compound & space group & system & functional & remark & result \\
\hline
Al3BaSi & I4mm, #107 & in the BaGa3Si lattice & GGA-PBEsol & - & mean density of states in a window of roughly ±0.2 eV centred on E_F 0.277 states/eV per atom; polarization-averaged intraband plasma energy 4.423 eV; in-plane Drude plasma frequency 5.099 eV; free-carrier plasma energy in the c direction 2.589 eV; ρ_0λ averaged over transport directions 20.54 10⁻¹⁶ Ω m²; in-plane ρλ product 16.10 10⁻¹⁶ Ω m² \\
Sr2CaZn & P4mm & - & r²SCAN & - & mean density of states in a window of roughly ±0.2 eV centred on E_F 0.924 states/eV per atom; average Fermi velocity 3.485 10⁵ m/s; polarization-averaged intraband plasma energy 3.427 eV; in-plane Drude plasma frequency 3.341 eV; free-carrier plasma energy in the c direction 3.593 eV; ρ_0λ averaged over transport directions 21.78 10⁻¹⁶ Ω m² \\
CdSr2Sb2 & Cmc21, #36 & -1% axial strain in the [001] direction & PET-MAD-S 1.6 (machine-learned potential) & - & strain energy per atom 0.271 meV/atom; axial stress under uniaxial loading (tensile positive) -0.254 GPa \\
Ge6STe5 & P-3m1, #164 & - & GGA-PBEsol & - & elastic modulus C44 67.06 GPa; Poisson's ratio (Voigt–Reuss–Hill average) 0.194; v_L (polycrystal) 4.317 km s⁻¹; polycrystalline shear wave velocity 2.660 km s⁻¹; Debye temperature from elastic wave velocities 300.6 K \\
Hg3MgO4 & I4/mmm, #139 & - & PBEsol+D3(BJ) & doubtful: it includes the strain energy of another functional's geometry & enthalpy of formation -0.87 eV/atom \\
Mg2CdO3 & P-3m1 & +0.8% biaxial strain in the (10-10) plane & mBEEF & - & average volume per atom 10.7 Å^3/atom \\
AgTi2 & I4/mmm, #139 & -0.5% axial strain in the [001] direction & LDA & - & mean density of states in a window of roughly ±0.2 eV centred on E_F 0.715 states/eV per atom; average Fermi velocity 3.207 10⁵ m/s \\
MgPbSn2Te4 & P2/m & - & GGA-PBEsol & - & enthalpy of formation -0.42 eV/atom \\